Crystal	Symmetry	Method	Result
Cd2Pb3S3Se2	Imm2	r2SCAN	density 5.574 g cm⁻³; mean distance to the closest neighbouring atom 2.704 angstrom; unit cell dimension a 4.349 angstrom; b 4.594 angstrom; c-axis lattice parameter 32.81 angstrom; Pb-site bond length averaged over the 4 nearest neighbours 2.879 angstrom
Zr2PbB	R-3m	r2SCAN	density 8.313 g cm⁻³; mean distance to the closest neighbouring atom 2.594 angstrom; unit cell dimension a 3.500 angstrom; c-axis lattice parameter 22.61 angstrom; Pb-site bond length averaged over the 6 nearest neighbours 3.212 angstrom
Mo5V3	Cmmm	PBEsol	density 9.137 g cm⁻³; mean distance to the closest neighbouring atom 2.638 angstrom; unit cell dimension a 6.125 angstrom; b 8.666 angstrom; c-axis lattice parameter 4.332 angstrom; V-site bond length averaged over the 8 nearest neighbours 2.651 angstrom
Pt3Ge	P63/mmc	r2SCAN	density 17.91 g cm⁻³; mean distance to the closest neighbouring atom 2.718 angstrom; unit cell dimension a 5.667 angstrom; c-axis lattice parameter 4.385 angstrom; Pt-site bond length averaged over the 12 nearest neighbours 2.788 angstrom
PtNi3Cu2	P-3m1	r2SCAN	density 11.76 g cm⁻³; mean distance to the closest neighbouring atom 2.519 angstrom; unit cell dimension a 5.092 angstrom; c-axis lattice parameter 6.266 angstrom; Pt-site bond length averaged over the 12 nearest neighbours 2.558 angstrom
Ir3CuZn4	Cmcm	r2SCAN	density 13.98 g cm⁻³; mean distance to the closest neighbouring atom 2.578 angstrom; unit cell dimension a 6.016 angstrom; b 11.86 angstrom; c-axis lattice parameter 6.005 angstrom
FeCuSbAsS6	R3	PBEsol	density 4.574 g cm⁻³; mean distance to the closest neighbouring atom 2.262 angstrom; unit cell dimension a 6.099 angstrom; c-axis lattice parameter 17.19 angstrom; S-site bond length averaged over the 2 nearest neighbours 2.264 angstrom
ZrWCr4	Pmma	PBEsol	density 9.826 g cm⁻³; mean distance to the closest neighbouring atom 2.537 angstrom; unit cell dimension a 4.845 angstrom; b 4.889 angstrom; c-axis lattice parameter 6.892 angstrom; Zr-site bond length averaged over the 16 nearest neighbours 2.906 angstrom